Computed values

amorphous InGaZnO₄ with a low mass density of 5.24 g cm⁻³, O atom (neighbours Ga at 1.79 Å (which has 4 O), Ga at 1.92 Å (5 O), In at 2.23 Å (4 O); 3.41 Å from the defect) at an O vacancy with one H 3.9 Å away (charge 0; as H on metal; the missing O was bonded to 1 In, 2 Ga and 1 Zn; the metals nearest to the vacant site are In at 2.0 Å, Zn at 2.3 Å, Zn at 2.4 Å, In at 2.6 Å and Zn at 3.5 Å)
functional: HSE06 on r2SCAN geometries
remark: a learned potential made the glass; it may ionize in a larger cell; this form is never the stable one in HSE06
net s spin on the atom (in its PAW sphere): 0.005 electrons
net p spin on the atom (in its PAW sphere): 0.034 electrons

amorphous Ga2O3, O atom (neighbours Ga at 1.79 Å (which has 4 O), Ga at 1.87 Å (5 O), Ga at 2.02 Å (4 O); 2.72 Å from the defect) at an O vacancy holding one H (charge 0; as H on metal; the missing O was bonded to 3 Ga; nearest metals Ga at 1.5 Å, Ga at 1.7 Å, Ga at 2.7 Å, Ga at 2.8 Å and Ga at 3.4 Å)
functional: HSE06 on r2SCAN geometries
remark: a learned potential made the glass; this form is never the stable one in HSE06
net s spin on the atom (in its PAW sphere): 0.006 electrons
net p spin on the atom (in its PAW sphere): 0.045 electrons

amorphous GaZnO_x (Ga/Zn = 5/1), H atom (no metal; nearest O at 2.08 and 2.44 Å) with the most spin in its sphere at interstitial H (charge 0; as unbonded H; nearest metals Zn at 2.4 Å, Ga at 2.6 Å, Ga at 2.7 Å, Ga at 2.7 Å and Ga at 2.8 Å)
functional: HSE06 on r2SCAN geometries
remark: a learned potential made the glass; this form is never the stable one in HSE06
net s spin on the atom (in its PAW sphere): 0.334 electrons

amorphous In-Ga oxide (In:Ga = 1:5), Ga atom (neighbours O at 1.84, 1.85 and 1.97 Å; nearest metal In at 2.99 Å; 2.13 Å from the defect) with the most spin in its sphere at an O vacancy with one H 3.1 Å away (charge 0; as a hydroxyl; the missing O was bonded to 1 In and 2 Ga; the metals nearest to the vacant site are Ga at 1.5 Å, Ga at 1.5 Å, Ga at 3.0 Å, In at 3.0 Å and In at 3.4 Å)
functional: HSE06 on r2SCAN geometries
remark: a learned potential made the glass; this form is never the stable one in HSE06
net s spin on the atom (in its PAW sphere): 0.201 electrons
net p spin on the atom (in its PAW sphere): 0.148 electrons
net d spin on the atom (in its PAW sphere): 0.000 electrons